Simulation summary

compound  space group  case  method  result
tetragonal CaLa₂SbN  #123  -  r²SCAN+rVV10  Sb 5p orbital occupancy per atom 3.9; band center ε_5p − EF of occupied Sb states -3.17 eV; N 2p orbital occupancy per atom 4.1; band center ε_2p − EF of occupied N states -3.43 eV
Cu5AgAu4  Pmmm  -  r2SCAN  electronic DOS at the Fermi energy 0.28 per eV per atom
Y4HfCo5  P4/mmm  -  r2SCAN  average net Bader charge per Y atom 1.42 e; average net Bader charge per Hf atom 1.30 e; average net Bader charge per Co atom -1.40 e
cubic Ni₂Sc₂O₇  #227  -  r²SCAN+U  energy offset between the first and second valence bands 0.00 eV
V12Sn3Sb  Pmmm  121Sb Mössbauer spectrum  r2SCAN  antimony isomer shift referenced to InSb 3.42 mm/s; quadrupole coupling eQV_zz at the Sb site 0.79 mm/s; principal EFG component Vzz at the Sb site 1.81 ×10²¹ V/m²; (Vxx − Vyy)/Vzz at the Sb site 0.98
rhombohedral MgPd₄Sn₂  #166  -  r2SCAN  width of the hyperbolic frequency range 0.00 eV; average interband ε₂ between 800 and 2500 nm 17
orthorhombic Tl₂BaUCl₈  #47  -  r²SCAN+rVV10 shifted to the HSE06 gap  calculated E_onset − Eg 0.11 eV; photon energy hν at the 10 per micron onset of direct absorption 5.22 eV; linear absorption coefficient (direct transitions, 589 nm) 0.00 per μm; η_max of an ideal 0.5 μm thick solar cell (direct transitions only) 5.2 %
Ba3ZrNb2O9  P-3m1  -  r2SCAN  μ0M 0.026 T; degree of spin polarisation at the Fermi energy 4 %